DFT results

Crystal	Space group	Case	Theory	Remark	¹⁷O Fermi contact term [MHz]	Anisotropic part b of the ¹⁷O hyperfine interaction (A∥ = a_iso + 2b) [MHz]	N↑ − N↓ in the atom's Voronoi cell [electrons]	Site-projected net spin of s character (PAW sphere) [electrons]	p-orbital spin population in the atom's PAW sphere [electrons]
monoclinic HfO2	P21/c	Nb on Hf's site next to interstitial N, charge +1, spin 1/2, about C1 symmetry, nucleus: O with 1 Nb at 1.98 Å and 2 Hf at 2.10 to 2.14 Å, 2.9 Å from the atom with the most spin	HSE	this charge is never the stable one	-3.89	-2.56	0.010	0.001	0.009